Calculated properties

amorphous GeSe2, one H2O molecule, at one cell's lowest site, centred 2.76 Å from the nearest atom of the undisturbed glass, closest contact H to Se 2.35 Å / PBE0-D3(BJ) on r2SCAN+rVV10 geometries (remark: not checked against measurements; a learned potential made the glass) / E(host + dissolved gas) − E(host) − E(free gas): -0.63 eV
Rh atom inserted into amorphous MgSiO3, q = 0, ensemble mean over amorphous models, lowest-energy site in each / PBEsol on r2SCAN geometries (remark: not checked against measurements; a learned potential made the glass; the glass settled further in some cells) / solution energy relative to bulk Rh: 3.62 eV / E_sol vs. isolated Rh atom: -3.05 eV
interstitial Ag atom in sp²-bonded a-BN, net charge +1, Fermi energy at midgap, cell average over ground-state sites / PBEsol on r2SCAN geometries (remark: not checked against measurements; the glass is a bond-switching model; the glass settled further in some cells) / solution energy relative to bulk Ag: 1.16 eV / E_sol vs. isolated Ag atom: -1.93 eV
orthorhombic SiTi [Pnma], substitutional W on the Si site (W_Si), chemical potentials bounded by the elemental phases or spontaneous vacancy formation, competing compounds not considered / optB86b-vdW on r2SCAN geometries (remark: not checked against measurements) / W impurity formation energy in the Ti-rich limit, referenced to bulk W: 1.64 eV / W impurity formation energy in the Si-rich limit, referenced to bulk W: 3.18 eV
OsAl [Pm-3m], W on Os's site, rich limits set by the pure elements or spontaneous vacancies, ignoring other compounds / RPBE on r2SCAN geometries (remark: not checked against measurements; may not be converged with the cell's size) / W impurity formation energy in the Os-rich limit, referenced to bulk W: 1.06 eV / W impurity formation energy in the Al-rich limit, referenced to bulk W: 0.34 eV
Ti atom inserted into amorphous Si4O5N2, q = 0, ensemble mean over amorphous models, lowest-energy site in each / HSE06 on r2SCAN geometries (remark: not checked against measurements; a learned potential made the glass) / E_sol vs. isolated Ti atom: -3.98 eV
one Ta interstitial in carbon-doped oxide (SiCOH) with one in four bridges being CH2, net charge +2, Fermi energy at midgap, cell average over ground-state sites / DD-PBE0 on r2SCAN geometries (remark: not checked against measurements; the glass is a bond-switching model) / E_sol vs. isolated Ta atom: -2.26 eV
hexagonal AlNTi2 [P63/mmc], B at an interstitial site (B_i), energetically preferred site, B with 3 Al and 6 Ti neighbors, B2H6 as the B source, H2 released / r2SCAN meta-GGA (remark: not checked against measurements) / solution energy E_sol excluding zero-point energy: 0.93 eV / ZPE-corrected solution energy: 0.57 eV